Simulation summary

TaCl5 on dried a-SiO2, free OH density 1.4 × 10¹⁴ cm⁻², with strained, exposed Si, coverage 0.69 per nm², reacted: its Ta on 1 O, 1 of its Cl on 1 Si, inserted into a surface bond, and in the surface 1 Si-O bond opened by rev-vdW-DF2//r²SCAN+rVV10 (remark: the same calculation in r2SCAN+rVV10 missed its lab check; one small patch, and a learned potential made the glass; the surface is metastable, as it has a lower form; other products may be lower) → E_ads for reactive adsorption from the gas phase (negative if exothermic) -1.77 eV
clean amorphous InGaZnO4, surface Zn atom (bonded to 3 O, and to Cl of the adsorbate; 1.7 Å below the adsorbate-free surface's top heavy atom) beside intact adsorbed AlCl3, adsorption density 0.86 nm⁻² by HSE06 ΔSCF on r²SCAN+rVV10 geometries (remark: its lab check passed, but had no case like this; one small patch, and a learned potential made the glass; its calibration, in a metal, may not carry over) → Zn 2p3/2 BE (vs. E_vac of the adsorbate-free surface, one-point calibration to experiment) 1027.82 eV